First-principles data

Task: estimate the GGA-PBE result for TlBiSeTe (R3m, rhombohedral).
Answer: average volume per atom 33.7 A^3/atom

Q: What does r²SCAN give for Ge incorporated on the Al sublattice (Ge_{Al}) (next to 4 Cu and 4 Ir) in IrCoCu2Al4 (P4mm, tetragonal) (25% Ge)?
A: The N(E) within ~0.4 eV of E_F is 0.335 states/eV per atom, the near-E_F spin polarization is 5.40 %, the net spin magnetic moment per cell is 0.570 Bohr magnetons and the largest on-site spin moment is 0.795 Bohr magnetons.

Task: estimate the PET-MAD-S 1.6+D3(BJ) (machine-learned potential) result for a nanosheet of ScAgP2S6 (P-31c, trigonal) (1 layer).
Answer: energy of cleavage 0.31 J m⁻²

Task: estimate the rev-vdW-DF2 result for a neutral Sb-site vacancy (V_{Sb}) in SbBN2 (P-3m1, trigonal) (32-atom cell) (remark: doubtful: the moment doesn't fit the electron count, so bands are partly filled on this k-mesh).
Answer: net spin magnetic moment per cell 1.999 Bohr magnetons and largest on-site spin moment 0.419 Bohr magnetons

Task: estimate the PBE+D3(BJ) result for a nanosheet of 2H-TaS2 (4 layers).
Answer: average nearest-neighbor distance 2.469 angstrom, thickness t measured between outermost atomic centres 21.19 angstrom and average spacing between adjacent layers 6.014 angstrom

Task: estimate the r²SCAN result for MgCrPBr (Pmm2, orthorhombic).
Answer: N(E) within ~0.4 eV of E_F 0.357 states/eV per atom, near-E_F spin polarization 100 % and largest on-site spin moment 3.768 Bohr magnetons

Task: estimate the r²SCAN result for TaVMo8Ge3Si3 (C2, monoclinic).
Answer: volumetric mass density 9.256 g/cm^3, average nearest-neighbor distance 2.534 angstrom, cell length a 10.91 angstrom, lattice parameter b 9.751 angstrom, unit-cell edge length c 4.918 angstrom and β angle of the conventional unit cell 116.8 deg

Q: What does GGA-PBE give for a nanosheet of ordered Hf0.5Ti0.5SSe (Pm, monoclinic) (1 layer) (remark: doubtful: it includes the strain energy of another functional's geometry)?
A: The formation energy per atom is -1.32 eV/atom.

Q: What does PBE+D3(BJ) give for a (111) film of Ag3In (about 10 Å thick, with Cd for the outermost Ag)?
A: The work function Φ is 3.92 eV.

Task: estimate the MACE-MPA-0 (machine-learned potential) result for A15 Nb3Ga.
Answer: formation energy per atom -0.21 eV/atom

Task: estimate the PET-OMAD-S (machine-learned potential) result for vanadium incorporated on the Zr sublattice in Zr3O (P6322, hexagonal) (1 in 18).
Answer: substitution energy E_sub 1.26 eV

Task: estimate the GGA-PBEsol result for a (110)-oriented Li2AgCd surface (F-43m, cubic) (6.9 Å film).
Answer: surface energy per unit area 0.84 J m⁻²